NiFe2P3O12 (space group #167), at 600 K by r²SCAN+U => third- to second-order force ratio F_3/F_2 in percent at classical thermal displacements 23, percentage of the inverse lifetime of heat-carrying phonons due to four-phonon collisions 28, percentage of lattice thermal conductivity from wave-like tunnelling 50